Calculations on the Ag solute atom at the (100) surface of copper (Fm-3m, no. 225) (unreconstructed vicinal (9 -1 1) surface, steps along [011], terrace width 11.4 Å, one Ag per 7.6 Å of step length, Ag substituting for a step-edge Cu atom) with DFT-PBEsol yield a height h above the ideal (unrelaxed) step edge of 0.19 angstrom, a lateral distance from the unrelaxed step edge (positive towards the lower terrace) of -0.01 angstrom and a shortest Ag-Cu interatomic distance of 2.59 angstrom. With r2SCAN+rVV10, we obtain for the band of the bend of NH bonded to three Al (the lower in wavenumber of 2 such; one mode per cell) at the reacting site before the step N-H* + Hf(NEtMe)4 → N-Hf(NEtMe)3* + HNEtMe on AlN(10-10) with all Al on-top sites singly occupied by NH2 and all N on-top sites by H (in-plane cell area of 0.9 nm²) a harmonic vibrational frequency of 953 cm-1 and a vibrational wavenumber in the harmonic approximation with hydrogen exchanged for deuterium of 769 cm-1. Calculations on the gas-phase dissociation SiMe3(NHSiMe3) → SiMe2(NHSiMe3) + CH3 with CCSD(T)//ωB97X-D3(BJ) (remark: not checked against measurements) yield a BDE(0 K) of 3.93 eV. Calculations on a molecule of O2 occupying an interstice in an amorphous oxide of In and Ga in the atomic ratio 3:1 (site next to a void, relaxing at q = 0 to triplet O2 with no O–metal bonds, Fermi level at the CBM, referenced to gas-phase O2) with DFT-HSE06 (remark: a learned potential made the glass; not checked against measurements, and a related check on crystals missed; without dispersion; one site in one model) yield an energy required to form the defect in charge state 0 of 1.25 eV, an energy required to form the defect in charge state -1 of 0.63 eV and an energy required to form the defect in charge state -2 of 0.54 eV. With optB88-vdW//r2SCAN+rVV10, we obtain for the reaction O-[C5H13O2Si]* + Ru(EtCp)2 → O-Ru(EtCp)* + [C5H13O2Si]EtCp (Ru(EtCp)2 = bis(ethylcyclopentadienyl)ruthenium) at a full inhibitor layer of trimethoxy(propyl)silane (bound by Si(nPr)(OMe)3 + H* → SiC5H13O2* + CH4O; 1.8 per nm²) on TiN(111), with a full layer of O in the places of the next N, and H on one O in three (1.62 nm² cell) (remark: not checked against measurements; a surface atom is drawn up, over an unknown barrier; from a constrained structure, not a true saddle; other bonds change too) a ΔE‡ relative to the separated reactants of 5.01 eV and an activation barrier from the adsorbed state of 6.04 eV. Calculations on a vacancy on In's site in zinc-blende InP (F-43m) (charge -3, no free-carrier scattering) with r2SCAN + T-matrix and Boltzmann transport (remark: this method missed its lab check on dopants that give free carriers; the defect's scattering is probably a little low; the change in the bonds probably reaches beyond the atoms calculated; a lower structure may have been missed; this charge state may not be the stable one) yield a number density of defects degrading the 300 K lattice thermal conductivity by 10% of 1.1e+18 cm^-3 and a number density of defects degrading the 300 K lattice thermal conductivity by 50% of 1.6e+19 cm^-3. Calculations on three-step thermal ALD of Ru on the Ru(0001) surface with sequential RuOF4, HI and H2 exposures (doses: 10 Pa for 2 s then 100 Pa for 10 s then 100 Pa for 10 s, with 5 s purges) with a mean-field microkinetic model on rev-vdW-DF2 (worse than guessing on published processes) (remark: this model missed its lab check; depends on steps whose barriers are unknown; by-products leave only because the model's crowding weakens their binding; self-limited growth) yield a net Ru growth per cycle at 400 °C of 0.66 atoms/nm². With optB88-vdW//r2SCAN+rVV10, we obtain for the reaction [C4H9O3P]H* + HfCl4 → [C4H9O3P]HfCl3* + HCl at a full inhibitor layer of butylphosphonic acid (bound by BuPO3H2 + OH* → PC4H10O3* + H2O; 5.6 per nm²), less one molecule per cell, on Cu2O(100) slab with 5.6 bridge-bonded OH per nm² (native Cu oxide model) (A = 1.43 nm² per cell) (remark: not checked against measurements; from a constrained structure, not a true saddle; the reference layer relaxed to a lower form) a ΔE‡ relative to the separated reactants of 0.93 eV and an activation barrier from the adsorbed state of 1.62 eV. Calculations on the etch step (*O)2(*S)SiF + HF(g) + H2O(g) → (*O)2SiF2 + *SH + H2O(g) (HF breaking the Si-S back bond, with H2O as the proton's relay; S in place of one of the site's O neighbours) on α-cristobalite SiO2(101) with 4.9 single silanols per nm² (1.63 nm² cell) with transition-state theory on rev-vdW-DF2//r2SCAN+rVV10 (remark: r2SCAN+rVV10 missed its lab check on barriers; the products lie above the transition state) yield a log₁₀ of the surface reaction rate constant k (s⁻¹) from the adsorbed state at 25 °C of -3.1, a log₁₀ of the surface reaction rate constant k (s⁻¹) from the adsorbed state at 250 °C of 3.4 and a log₁₀ of the surface reaction rate constant k (s⁻¹) from the adsorbed state at 600 °C of 6.8. Calculations on interstitial H in a non-crystalline In-Ga-Zn mixed oxide (In:Ga:Zn = 4:1:1 by moles of metal) (number of atoms: 174, sample index: 3) with DFT-r2SCAN (remark: a learned potential made the glass; the activation energy is too high, to judge by measurements) yield a migration energy for long-range transport measured from the global-minimum site, charge state +1 of 1.34 eV. Calculations on the 12 O atoms (those within 4 Å of the defect) at an O vacancy holding one H (charge +1; as H on metal; the missing O was bonded to 2 Ga and 2 Zn; nearest metals Ga at 1.7 Å, Zn at 2.5 Å, Zn at 2.7 Å, Zn at 3.4 Å and Ga at 3.6 Å) in amorphous oxide of Ga and Zn in the atomic ratio 1:2 with DFT-r2SCAN (remark: not checked against measurements; a learned potential made the glass; includes a lasting rearrangement of the glass; without the cell's charged background, about 0.2 eV higher per unit of positive charge) yield a mean initial-state O 1s core-level shift (CLS) in binding energy vs. the same atoms without the defect of -0.08 eV. Calculations on the gas-phase abstraction WCl6 + SiH3 → WCl5 + SiH3Cl with collision theory for hard spheres 5 Å across (remark: not checked against measurements; no saddle was found, and the real rate may be far lower) yield a log10 of an upper limit on the rate constant (cm³ molecule⁻¹ s⁻¹) at 100 °C in the high-pressure limit of -9.4, a log10 of an upper limit on the rate constant (cm³ molecule⁻¹ s⁻¹) at 200 °C in the high-pressure limit of -9.3, a log10 of an upper limit on the rate constant (cm³ molecule⁻¹ s⁻¹) at 300 °C in the high-pressure limit of -9.3 and a log10 of an upper limit on the rate constant (cm³ molecule⁻¹ s⁻¹) at 400 °C in the high-pressure limit of -9.3. Calculations on NbPd2 (Immm) (r2SCAN structure, axes a < b < c) with HSE06 + Boltzmann transport with a constant mean free path (remark: not checked against measurements) yield a Δρ⊥/ρ0 (orbital, averaged over three axes, Bλ = 100 T·nm) of 0.46 %, a Δρ⊥/ρ0 (orbital, averaged over three axes, Bλ = 1000 T·nm) of 16 %, a longitudinal orbital magnetoresistance Δρ/ρ at Bℓ = 100 T nm, averaged over three axes of 0.38 % and a longitudinal orbital magnetoresistance Δρ/ρ at Bℓ = 1000 T nm, averaged over three axes of 11 %. With rev-vdW-DF2, we obtain for Cu single atom + V_S(top) in free-standing 1H-TaS2 monolayer (at the saddle point for penetration through the sheet) a ΔE_def(sheet) of 3.13 eV. With DFT-HSE06, we obtain for O on C's site next to a vacancy of Si in 4H-SiC (P63mc) (4H polytype, charge 0, spin 1, on the hexagonal site of C and the quasi-cubic site of Si, about Cs symmetry, nucleus: Si with 4 C at 1.82 to 1.92 Å, 3.67 Å from the atom with the most spin) a Voronoi spin population of the atom of 0.001 electrons, a s contribution to the site's PAW-sphere spin magnetisation of -0.002 electrons, a local p-channel spin population (PAW-sphere projection) of -0.005 electrons and a d contribution to the site's PAW-sphere spin magnetisation of 0.005 electrons. Calculations on wurtzite AlN containing 8.33 at.% gadolinium relative to total cations ((0001) epitaxial film, biaxial strain of +3%, alloy modelled by one Al44Gd4N48 SQS, spatially uniform P reversal passing through hexagonal BN-like layers) with DFT-r2SCAN yield a spontaneous polarization Ps (half the switched charge along c) of 112.9 μC cm⁻². With DFT-HSE06, we obtain for hydrogen substituting for oxygen in hexagonal lanthanum sesquioxide (P-3m1, no. 164) (substitutional site 1a, first coordination shell 6 × La and 6 × O, average site-to-neighbour distance 2.94 Å) (remark: this charge state isn't settled) a r_min(H–La), charge state q = -1 of 2.79 angstrom and an off-centre displacement of the H atom at charge -1 of 0.00 angstrom. With DFT (LDA), we obtain for Ruddlesden-Popper Sr4Ti3O10 (stress-free, space group Cmce, the ideal Ruddlesden-Popper cell's axes a ≤ b, single domain at 0 K and fixed strain) (remark: the same calculation in r2SCAN+rVV10 missed its lab check; functionals disagree over twofold along one direction; the soft mode is very sensitive to the pseudopotentials) a smallest principal component of the static permittivity tensor of 35.5, a middle principal value of the diagonalised static permittivity tensor of 200 and a largest eigenvalue of the static dielectric tensor of 209. Calculations on *MoO(NH)(OH)Cl2 → *MoO(OH)Cl2 + *NH on β-Mo2N(001) (Mo/N-terminated) with harmonic transition-state theory on rev-vdW-DF2 (remark: this method missed its lab check on barriers; a lower path, on which other bonds change too, may exist; a much lower path may exist) yield a decadic logarithm of the forward rate coefficient in s⁻¹ at 200 °C of -1.3, a decadic logarithm of the forward rate coefficient in s⁻¹ at 300 °C of 1.4, a decadic logarithm of the forward rate coefficient in s⁻¹ at 400 °C of 3.3 and a log10 kb (s⁻¹ per site, unit coverages) at 300 °C of -5.4. Calculations on an O atom (bonded to 4 In; 3.64 Å from the defect) at an O vacancy (charge +2; the missing O was bonded to 1 In, 1 Ga and 1 Zn; nearest metals In at 2.1 Å, Ga at 2.3 Å, Zn at 2.4 Å, In at 3.0 Å and In at 3.4 Å) in glassy InGaZnO4 with DFT-r2SCAN (remark: such values missed their lab check; a learned potential made the glass) yield a nuclear quadrupole coupling constant C_Q of ¹⁷O of -3.00 MHz and a ηQ of 0.77. With LAK with a full core hole on r2SCAN geometries, we obtain for an O atom (neighbours Ga at 1.81 Å (which has 3 O), Ga at 1.89 Å (4 O), Ga at 1.97 Å (6 O); 2.83 Å from the defect) at an O vacancy (charge 0; the missing O was bonded to 3 Ga; nearest metals Ga at 1.3 Å, Ga at 1.8 Å, Ga at 1.9 Å, Ga at 3.2 Å and Ga at 3.4 Å) in glassy Ga2O3 (broadening of 1 eV, energy axis shifted so the ZnO peak matches experiment) (remark: not checked against measurements; a learned potential made the glass; includes a lasting rearrangement of the glass) a maximum cross-section σ_max of the 1st of 4 O K-edge absorption peaks of 1.10 Mb, an oxygen K-edge photoabsorption cross section at peak 2 of 4 of 0.87 Mb, an O K-edge XANES peak cross-section (peak 3 of 4) of 0.56 Mb and a σ_peak (O K-edge, peak 4 of 4) of 0.58 Mb. Calculations on the gas-phase ligand exchange WH2Cp2 + AlH3 → WH3Cp + AlH2Cp with ωB97X-D3(BJ) yield a relative entropy ΔS of the singlet TS in step 1 of 2 at 298 K and 1 bar (separated reactants as zero) of -150.7 J/(mol K) and a zero-point energy contribution to the transition-state enthalpy relative to the separated reactants (singlet pathway, step 1 of 2) of 7.8 kJ mol⁻¹. Calculations on Cl⁻ production by DEA to gas-phase Mo(O)HCl with Mo(O)H as the neutral fragment with ωB97M-V//ωB97X-D3(BJ) (remark: not checked against measurements) yield a thermochemical threshold at 0 K of 1.09 eV. Calculations on the fcc-Cu(111)/hcp-Ru(0001) interface at an interfacial O coverage of 14.9 atoms nm⁻² (from bottom to top, interface supercell of 13:12 surface cells, strain no more than 1.4%, close-packed rows 16° off those of the crystal before) with DFT-PBEsol (remark: the same calculation in r2SCAN missed its lab check; an idealized interface) yield a work of separation at the weakest cut of 0.80 J m⁻². With HSE06 on r2SCAN+rVV10 geometries, we obtain for wurtzite AlN with 4.17% Zn and 4.17% Zr on the cation sublattice (fully relaxed, one Al44Zn2Zr2N48 SQS, lowest unconstrained polarization switching pathway found for 48 f.u.) a calculated bandgap (at the transition state) of 4.4 eV. Calculations on the gas-phase oxygen transfer Ir(acac)(CO) + N2O → IrO(acac)(CO) + N2 (acac: acetylacetonate) with transition-state theory with Eckart tunneling on r2SCAN-D4//ωB97X-D3(BJ) (remark: the same calculation in ωB97M-V missed its lab check on rates; needs a change of spin, so may be far slower; strong spin-orbit coupling is left out) yield a log10 of the high-pressure-limit rate constant (cm³ molecule⁻¹ s⁻¹) for the singlet pathway at 100 °C of -13.3, a log10 of the high-pressure-limit rate constant (cm³ molecule⁻¹ s⁻¹) for the singlet pathway at 200 °C of -13.4, a log10 of the high-pressure-limit rate constant (cm³ molecule⁻¹ s⁻¹) for the singlet pathway at 300 °C of -13.5 and a log10 of the high-pressure-limit rate constant (cm³ molecule⁻¹ s⁻¹) for the singlet pathway at 400 °C of -13.5. With HSE06 + Boltzmann transport with a constant mean free path, we obtain for Mg3TiNi2 (Fd-3m, no. 227) (r2SCAN-optimized geometry) (remark: not checked against measurements) a Δρ⊥/ρ0 (orbital, averaged over three axes, Bλ = 100 T·nm) of 2.2 %, a Δρ⊥/ρ0 (orbital, averaged over three axes, Bλ = 1000 T·nm) of 45 %, a longitudinal orbital magnetoresistance Δρ/ρ at Bℓ = 100 T nm, averaged over three axes of 0.81 % and a longitudinal orbital magnetoresistance Δρ/ρ at Bℓ = 1000 T nm, averaged over three axes of 18 %. With ωB97M-V//ωB97X-D3(BJ), we obtain for gaseous Zn(OH)(iPr-amd) (name: (N,N'-diisopropylacetamidinato)(hydroxo)zinc) (remark: not checked against measurements) a vertical ionization potential of 7.63 eV and an adiabatic ionization potential of 7.42 eV. Calculations on anatase-phase TiO2 with 1 Sc substituted for Ti and 1 Li inserted interstitially in a cell of 8 formula units (most stable configuration found, fully relaxed cell, P1 symmetry, ideal anatase axes with a ≤ b) with DFT-PBEsol (remark: not checked against measurements; functionals give different space groups; includes local shifts around the defects) yield an average Ti polar off-centering along a of 0.014 angstrom, a mean Ti polar displacement along the b axis of 0.010 angstrom and an average polar shift of Ti in the c direction of 0.002 angstrom. Calculations on oxygen vacancy (V_O) in amorphous indium zinc oxide with In:Zn = 1:2 (mean over samples) with r2SCAN + transition-state theory (remark: a learned potential made the glass; not checked against measurements) yield a log10 D (cm²/s) at 100 °C, EF at the CBM, with trapping in charge state 0 of -17.3, a log10 D (cm²/s) at 200 °C, EF at the CBM, with trapping in charge state 0 of -13.9, a log10 D (cm²/s) at 300 °C, EF at the CBM, with trapping in charge state 0 of -11.8 and a log10 D (cm²/s) at 400 °C, EF at the CBM, with trapping in charge state 0 of -10.3. Calculations on the reaction Co(acac)2(g) + 2 SiH4(g) → CoSi2(s) + 2 CH3CCH(g) + C2H4(g) + 2 CO(g) + 3 H2(g) + 2 H2O(g) (acac: acetylacetonate) with rev-vdW-DF2 (remark: this method missed its lab check, putting depositions too far uphill) yield a reaction energy (electronic) of 4.35 eV, a Gibbs reaction energy at 200 °C, all gases at 1 bar each of -1.04 eV, a Gibbs reaction energy at 300 °C, all gases at 1 bar each of -2.07 eV and a Gibbs reaction energy at 400 °C, all gases at 1 bar each of -3.11 eV. With B2GP-PLYP-D3(BJ)//ωB97X-D3(BJ), we obtain for the gas-phase dissociation IrMe3 → IrMe2 + CH3 (remark: not checked against measurements) a BDE(0 K) of 2.71 eV.